{"compound": "ferroelectric orthorhombic hafnium(IV) oxide", "system": "nearest-neighbor Si_Hf–Sc_Hf pair, charge 0, spin 1/2, about C1 symmetry, nucleus: Si with 6 O at 1.77 to 1.87 Å, part of the defect, 1.77 Å from the atom with the most spin", "method": "HSE06", "remark": "a lower, rearranged state exists; the electron may be partly the host's own; the isotropic part lacks core polarization", "²⁹Si A-tensor principal component of least magnitude [MHz]": 31.8, "intermediate-magnitude principal value of the ²⁹Si hyperfine tensor [MHz]": 33.3, "largest-magnitude principal component of A(²⁹Si) [MHz]": 34.2}
{"compound": "4H-carborundum", "system": "nearest-neighbor P_C–Mg_Si pair, 4H polytype, charge +1, spin 1, on the quasi-cubic site of C and the quasi-cubic site of Si, about Cs symmetry, nucleus: Si with 4 C at 1.85 to 1.88 Å, 1.85 Å from the atom with the most spin, mean of 2 alike, the higher in isotropic coupling's size of 2 such", "method": "HSE06", "remark": "the isotropic part lacks core polarization", "²⁹Si A-tensor principal component of least magnitude [MHz]": 15.1, "intermediate-magnitude principal value of the ²⁹Si hyperfine tensor [MHz]": 16.0, "largest-magnitude principal component of A(²⁹Si) [MHz]": 16.6}
{"compound": "quartz (silicon(IV) oxide)", "space_group": "P3_221, #154", "system": "nearest-neighbor Li_i–Ga_Si pair, charge +1, spin 1/2, about C1 symmetry, nucleus: Si with 4 O at 1.59 to 1.70 Å, 1.7 Å from the atom with the most spin", "method": "HSE06", "remark": "HSE06, which gave the structure, may spread the hole too far; the isotropic part lacks core polarization", "²⁹Si A-tensor principal component of least magnitude [MHz]": 29.5, "intermediate-magnitude principal value of the ²⁹Si hyperfine tensor [MHz]": 30.7, "largest-magnitude principal component of A(²⁹Si) [MHz]": 32.1}
{"compound": "elemental silicon-I", "system": "nearest-neighbor Ni_i–Zn_Si pair, charge -1, spin 1/2, about Cs symmetry, nucleus: Si with 4 Si at 2.33 to 2.45 Å and 1 Ni at 2.34 Å, 2.34 Å from the atom with the most spin, mean of 2 alike", "method": "HSE06", "remark": "the isotropic part lacks core polarization", "²⁹Si A-tensor principal component of least magnitude [MHz]": 21.6, "intermediate-magnitude principal value of the ²⁹Si hyperfine tensor [MHz]": 23.2, "largest-magnitude principal component of A(²⁹Si) [MHz]": 25.0}
{"compound": "alpha-Al2O3", "space_group": "R-3c", "system": "La on Al's site next to Si on Al's site, charge 0, spin 1/2, about C1 symmetry, nucleus: Si with 3 O at 1.69 to 1.72 Å, part of the defect and with the most spin", "method": "HSE06", "remark": "this charge is never the stable one; the isotropic part lacks core polarization", "²⁹Si A-tensor principal component of least magnitude [MHz]": -2090, "intermediate-magnitude principal value of the ²⁹Si hyperfine tensor [MHz]": -2093, "largest-magnitude principal component of A(²⁹Si) [MHz]": -2242}
{"compound": "β-trisilicon tetranitride", "system": "Rh_i center, charge 0, spin 1/2, about C1 symmetry, nucleus: Si with 4 N at 1.74 to 1.76 Å, 2.52 Å from the atom with the most spin", "method": "HSE06", "remark": "the isotropic part lacks core polarization", "²⁹Si A-tensor principal component of least magnitude [MHz]": 4.95, "intermediate-magnitude principal value of the ²⁹Si hyperfine tensor [MHz]": 5.20, "largest-magnitude principal component of A(²⁹Si) [MHz]": 5.96}
{"compound": "sinoite (disilicon dinitride oxide)", "system": "Mn_Si center, charge +1, spin 1, about C1 symmetry, nucleus: Si with 1 O at 1.61 Å and 3 N at 1.71 to 1.76 Å, 3.12 Å from the atom with the most spin", "method": "HSE06", "remark": "the isotropic part lacks core polarization", "²⁹Si A-tensor principal component of least magnitude [MHz]": -5.61, "intermediate-magnitude principal value of the ²⁹Si hyperfine tensor [MHz]": -5.73, "largest-magnitude principal component of A(²⁹Si) [MHz]": -8.49}
{"compound": "zinc-blende SiGe", "space_group": "F-43m, #216", "system": "nearest-neighbor F_i–B_Ge pair, an ordered alloy, charge -1, spin 1/2, about Cs symmetry, nucleus: Si with 4 Ge at 2.39 to 2.40 Å, 5.51 Å from the atom with the most spin", "method": "HSE06", "remark": "this charge is never the stable one; probably depends on the cell's size; the isotropic part lacks core polarization", "²⁹Si A-tensor principal component of least magnitude [MHz]": -45.1, "intermediate-magnitude principal value of the ²⁹Si hyperfine tensor [MHz]": -45.2, "largest-magnitude principal component of A(²⁹Si) [MHz]": -54.9}